Simulation summary

crystal & space group & case & functional & remark & result \\
\hline
HfZrO4 & Pc & C on O's site next to W on Hf's site, polar orthorhombic phase, Hf and Zr in alternate (001) planes, charge +1, spin 1/2, on the O site with 2 Hf and 1 Zr at a mean 2.11 Å, about C1 symmetry, nucleus: O with 1 W at 2.01 Å and 2 Zr at 2.10 to 2.22 Å, 2.78 Å from the atom with the most spin & HSE06 & this charge is never the stable one & p-orbital spin population in the atom's PAW sphere 0.026 electrons \\
cubic MgO & Fm-3m, No. 225 & B replacing Mg (BMg), total spin moment of 0 μB in the +1 charge state and 1 μB in the 0 charge state & DD-r2SCAN & from an extrapolated curve; such values missed their lab check & reorganisation energy λ for q = 0, starting at the q = +1 equilibrium geometry 2.07 eV; Huang–Rhys factor on the q = 0 potential energy surface, starting from the q = +1 structure 25 \\